Computed values

Q: What does HSE06 band edges on the r²SCAN+rVV10 line-up give for a shorted capacitor of tetragonal (P4mm) BaTiO3 (001) between Al(001) electrodes (16 cation planes thick, ending in TiO2 below and BaO above, fcc Al strained to fit the film, started as one domain, polarized toward the top interface, polarity named as it started) (remark: this method missed its lab check; the film split into two opposed domains, so its polarization and field are only means; an electrode reconstructed; carriers spilled into the film in r2SCAN+rVV10, so barriers and fields reflect a pinned band edge, not the interface; rough, as the potential in the film isn't linear)?
A: The electron barrier (interface that the polarization points away from) is 0.19 eV, the electron barrier (interface that the polarization points toward) is -0.19 eV, the hole barrier (interface that the polarization points away from) is 3.06 eV and the hole barrier (interface that the polarization points toward) is 3.44 eV.

Q: What does HSE06 hybrid DFT give for a C-on-P substitution in ordered Ga0.25Al0.75P [P-43m] (an ordered alloy) (remark: not checked against measurements)?
A: The highest stable charge is 0.00 e and the lowest stable charge is -1 e.

Q: What does GGA-PBEsol give for a 6-atom Au cluster on the bare RuAl(110) surface (lowest form found, unreacted with the surface) (remark: the same calculation in r2SCAN+rVV10 missed its lab check; a larger cell may hold a lower, longer shape)?
A: The binding energy per atom against isolated adatoms (positive if bound) is 0.25 eV, the energy to detach one atom as an isolated adatom is 0.27 eV, the energy per atom relative to the bulk metal is -0.14 eV, the binding energy per atom against free atoms (positive if bound) is 3.87 eV, the energy to split into adsorbed clusters of 4 and 2 atoms is 0.34 eV and the energy to split into adsorbed clusters of 3 and 3 atoms is 0.55 eV.

Q: What does LAK with a full core hole on r²SCAN geometries give for an O atom (neighbours Ga at 1.86 Å (which has 4 O), Ga at 1.90 Å (4 O), Zn at 2.03 Å (4 O), Zn at 2.27 Å (4 O)) in low-density amorphous InGaZnO4 (5.24 g/cm³) (defect-free, quenched sample 7, 1 eV broadening, energy scale calibrated to ZnO's measured peak) (remark: such values missed their lab check; a learned potential made the glass)?
A: The onset of the O K-edge absorption (where the cross-section reaches 0.25 Mb) is 532.86 eV, the centroid of the O K-edge absorption (over 528 to 548 eV) is 538.55 eV, the peak energy of the O K-edge absorption (1st of 3 peaks) is 535.4 eV, the peak energy of the O K-edge absorption (2nd of 3 peaks) is 538.0 eV and the peak energy of the O K-edge absorption (3rd of 3 peaks) is 546.3 eV.

Task: estimate the r²SCAN on HSE06 geometries result for W on Si's site in diamond cubic Si [Fd-3m] (charge -1, spin 1/2, about D2d symmetry, nucleus: Si with 4 Si at 2.35 to 2.36 Å, 4.52 Å from the atom with the most spin, mean of 8 alike) (remark: the isotropic part lacks core polarization).
Answer: isotropic ²⁹Si hyperfine coupling a 2.44 MHz and axial ²⁹Si hyperfine coupling b (A∥ = a + 2b) -0.24 MHz

Q: What does r2SCAN meta-GGA give for Be on Ga's site next to F on N's site in wurtzite GaN [P63mc] (net spin 1 μB at charge 0 and 0 μB at charge -1) (remark: one charge is never the lowest (negative U); from an extrapolated curve; such barriers missed their lab check, and real ones can be far lower)?
A: The classical capture barrier from the configuration-coordinate curves (hole capture at charge -1) is 0.40 eV.

Q: What does DD-PBE0 on HSE06 geometries give for a Tc-on-Ti substitution in rutile titanium dioxide (charge +2, spin 1/2, about C2 symmetry, nucleus: O with 3 Ti at 1.87 to 2.00 Å, 4.6 Å from the atom with the most spin, mean of 4 alike)?
A: The isotropic ¹⁷O hyperfine coupling a is -0.98 MHz, the axial ¹⁷O hyperfine coupling b (A∥ = a + 2b) is -0.43 MHz, the quadrupole coupling eQVzz/h of ¹⁷O is 1.46 MHz and the net spin on the atom (in its Voronoi cell) is 0.002 electrons.

Task: estimate the r²SCAN ΔSCF on HSE06 geometries result for a Si atom (bonded to 2 Si at 2.36 to 2.49 Å and 1 Ge at 2.40 Å; 2.0 Å from the defect's centre; 2.1 Å into the Si0.5Ge0.5 from the interface) at a Ge vacancy (charge 0; 3.5 Å into the Si0.5Ge0.5 from the interface) in a stack of pseudomorphic Si0.5Ge0.5 on Si(001) (remark: atoms' shifts narrowly missed their lab check; one small model of the interface; the frozen core made Si's shifts 12% too large in test molecules).
Answer: core-level Si 2p binding-energy shift (relative to the same atom without the defect) -0.05 eV

Q: What does transition-state theory on r²SCAN on r²SCAN+rVV10 geometries give for one H2 molecule in amorphous WO3 (remark: not checked against measurements; a learned potential made the glass; its cells are open ones, with large voids; may be far too high, as there is hardly a barrier; uncertain by an order of magnitude or more; a real film may be far more permeable; in some cells a lower path may be missing, or the top is approximate, as no saddle converged)?
A: The log10 of the permeability in mol/(m s Pa) (dilute gas, 25 °C, median over 3 cells) is -11.9, the log10 of the permeability in mol/(m s Pa) (dilute gas, 200 °C, median over 3 cells) is -11.6 and the log10 of the permeability in mol/(m s Pa) (dilute gas, 400 °C, median over 3 cells) is -11.4.

Task: estimate the HSE06 on r²SCAN+rVV10 geometries result for monoclinic (P21/c) ZrO2 with La on 6.25% of the cation sites and compensating vacancies on 1.56% of the O sites (clamped to the polar phase's (001) plane at +3% biaxial strain, in its own lowest orientation, one quasi-random Zr30La2O63 cell) (remark: not checked against measurements).
Answer: highest filled level relative to the polar Pca21 film's (aligned at the anions) 0.03 eV and lowest empty level relative to the polar Pca21 film's (aligned at the anions) 0.18 eV

Task: estimate the HSE06 on r²SCAN geometries result for GaP (F-43m) with C on 6.25% of the Ga sites (1.5×10²¹ cm⁻³) (periodic array of neutral dopants, at the undoped r2SCAN lattice, no spin-orbit coupling) (remark: not checked against measurements).
Answer: shift of the valence band edge on doping (aligned at the host's cores) -0.048 eV, spectral weight kept by the valence band edge 92 %, share of the valence band edge on C 1.0 % and spin splitting of the valence band edge (minority minus majority) 0.016 eV

Q: What does r²SCAN+rVV10 give for a single adatom of Ag at a step of type A (square microfacet) on Pt(111) (remark: the slab's magnetism may be an artefact)?
A: The energy at the step's foot relative to the terrace is -0.694 eV.

Q: What does r²SCAN+rVV10 give for the etch step (*Ge)(*GeH)2Ge(NH2) + H2O(g) → (*Ge)(*GeH)Ge(NH2)(OH) + *GeH2 (H2O breaking the Ge-Ge chain bond) on Ge(110), with one H on each top Ge atom (1.36 nm² cell) (remark: this method missed its lab check on barriers)?
A: The activation barrier (from the adsorbed state) is 2.20 eV, the transition-state energy (relative to the separated reactants) is 1.83 eV and the reverse barrier is 0.89 eV.

Task: estimate the HSE06 on r²SCAN geometries result for a Zn atom (bonded to 4 O; 2.99 Å from the defect) at an O vacancy (charge +2; the missing O was bonded to 1 Ga and 2 Zn; nearest metals Zn at 2.0 Å, Zn at 2.7 Å, Ga at 2.7 Å, Zn at 2.8 Å and Zn at 3.0 Å) in amorphous Ga-Zn oxide (Ga:Zn = 1:5) (remark: such values missed their lab check; a learned potential made the glass; includes a lasting rearrangement of the glass; the sign means little, as η is near 1).
Answer: quadrupole coupling C_Q of ⁶⁷Zn -11.4 MHz

Task: estimate the PBEsol on rescaled r²SCAN geometries result for a pair of substitutional tungsten (replacing molybdenum) and interstitial nitrogen atoms in molybdenum [Im-3m] (108-site supercell) (remark: not checked against measurements).
Answer: binding energy (of the most stable configuration found, positive if they attract) 0.009 eV

Task: estimate the r²SCAN ΔSCF on HSE06 geometries result for an N atom (bonded to 4 Ga at 1.91 to 1.97 Å; 2.4 Å from the defect's centre; 4.3 Å into the GaN from the interface at the Ga face (0001) of GaN) at interstitial H (charge -1; 2.9 Å into the GaN from the interface at the Ga face (0001) of GaN) in a stack of Al0.25Ga0.75N/GaN(0001) with the Al0.25Ga0.75N coherently strained to the substrate (remark: atoms' shifts narrowly missed their lab check; one small model of the interface; the alloy is an ordered stand-in).
Answer: core-level N 1s binding-energy shift (relative to the same atom without the defect) -0.79 eV

Q: What does HSE06 on r²SCAN geometries give for In-substituted α-Ga2O3 (R-3c) ([In] = 1.3×10²¹ cm⁻³, 3.12% of Ga sites) (periodic array of neutral dopants, at the undoped r2SCAN lattice, no spin-orbit coupling) (remark: not checked against measurements)?
A: The dopant scattering potential for electrons (rms matrix element times cell volume, between states 0.70 Å⁻¹ apart and 1.31 eV from the band edge) is 13 eV Å³.

Q: What does HSE06-D3(BJ)//r²SCAN+rVV10 with a ωB97M-V cluster correction give for the etch step (*O)3SiF + H2O(g) → (*O)2SiF(OH) + *OH (H2O breaking the Si-O back bond) on α-cristobalite SiO2(101) with 4.9 NH2 per nm² (1.63 nm² cell) (remark: r2SCAN+rVV10 missed its lab check on barriers; the surface is metastable, as it has a lower form)?
A: The activation barrier (from the adsorbed state) is 1.52 eV, the transition-state energy (relative to the separated reactants) is 1.03 eV and the reverse barrier is 1.16 eV.

Task: estimate the HSE06 hybrid DFT result for a Si dangling bond (backed by two N and one O) with added CH3 near the interface of Si4O5N2 on Si(001) (1.9 Å into the amorphous Si4O5N2 from interface 1) (remark: one site in one model; the site was built around H, so may be tight; a lower structure may be missing; not checked against measurements).
Answer: passivation reaction energy (negative if exothermic) exchanging atoms with graphite and H2 molecules (Fermi level at mid-gap of Si) -1.95 eV and passivation reaction energy (negative if exothermic) from CH4, releasing 1/2 H2 (Fermi level at mid-gap of Si) -0.58 eV

Task: estimate the HSE06 hybrid DFT result for a defect pair of an O-on-As substitution and a Te-on-As substitution in cubic gallium arsenide (charge +1, spin 1/2, about C1 symmetry, nucleus: Ga with 3 As at 2.46 Å, with the most spin) (remark: this charge is never the stable one; the isotropic part lacks core polarization).
Answer: isotropic ⁶⁹Ga hyperfine coupling a 1653 MHz and axial ⁶⁹Ga hyperfine coupling b (A∥ = a + 2b) 74.7 MHz

Q: What does harmonic transition-state theory on r²SCAN+rVV10//rev-vdW-DF2 give for IrF2* → IrF* + F* on Ir(100) (remark: the same calculation in rev-vdW-DF2 missed its lab check on barriers)?
A: The log10 of the forward rate constant in s⁻¹ (200 °C) is 11.4, the log10 of the forward rate constant in s⁻¹ (300 °C) is 11.6, the log10 of the forward rate constant in s⁻¹ (400 °C) is 11.7 and the log10 of the backward rate constant in s⁻¹ (300 °C, per site at unit coverages) is 4.8.

Task: estimate the harmonic transition-state theory on rev-vdW-DF2 result for *H2O + *Cl → *HCl + *OH on NiSi(010) (Ni/Si-terminated, cell axes b < a < c) (remark: this method missed its lab check on barriers).
Answer: log10 of the forward rate constant in s⁻¹ (200 °C, per site at unit coverages) 9.5, log10 of the forward rate constant in s⁻¹ (300 °C, per site at unit coverages) 10.1, log10 of the forward rate constant in s⁻¹ (400 °C, per site at unit coverages) 10.5 and log10 of the backward rate constant in s⁻¹ (300 °C, per site at unit coverages) 12.3

Q: What does r2SCAN meta-GGA give for indium phosphide [P63mc] (wurtzite structure, in shear on (10-10) along [-12-10], other stresses relaxed) (remark: on a k-mesh that may miss the band edges)?
A: The theoretical band gap (at 0% shear strain) is 1.09 eV, the theoretical band gap (at 1.4% shear strain) is 1.05 eV, the theoretical band gap (at 3.5% shear strain) is 0.98 eV, the theoretical band gap (at 7% shear strain) is 0.87 eV, the theoretical band gap (at 10.5% shear strain) is 0.76 eV and the theoretical band gap (at 14% shear strain) is 0.67 eV.

Task: estimate the optB88-vdW//rev-vdW-DF2 result for the reaction Al(CH3)3* → Al(CH3)2* + CH3* on Al/Ni-terminated NiAl(110) precovered with 2.4 dmap per nm² (1.64 nm² cell, dmap: 1-dimethylamino-2-propoxide) (remark: the same calculation in rev-vdW-DF2 missed its lab check on clean surfaces' barriers; the layer rearranges into a higher form than its reference, and a lower one may exist; the layer rearranges into a lower form than its reference; the layer has a lower arrangement that the search missed; the saddle has no imaginary mode on a rigid slab).
Answer: reverse activation barrier from the separately adsorbed products 0.46 eV